CuAl<sub>2</sub> (copper dialuminide) in I4/mcm, #140, V_Al–H complex by r2SCAN+rVV10 on rescaled r2SCAN geometries (remark: not checked against measurements) => common logarithm of the vacancy content per matrix atom that puts half of the H in H–vacancy complexes at 100 °C -4.1, common logarithm of the vacancy content per matrix atom that puts half of the H in H–vacancy complexes at 400 °C -2.3, common logarithm of the vacancy content per matrix atom that puts half of the H in H–vacancy complexes at 800 °C -1.5